Formula & Space group & Case & Theory & Calculated band gap [eV] \\
\hline
SrAgZn$_{2}$In & Imm2 & (100) surface, 4.3 Å thick & HISS & 0.00 \\
SrAgO$_{2}$ & C2/m & (110) surface, 8.6 Å thick & r²SCAN+rVV10 & 0.00 \\